DFT results

At the r2SCAN level, hexagonal ordered Mg$_2$RhSn$_{0.5}$Ge$_{0.5}$ (P$\bar{6}$m2, no. 187) shows a R(450 nm) of 44 %, a R(550 nm) of 53 %, a R(633 nm) of 56 % and a R(650 nm) of 56 %.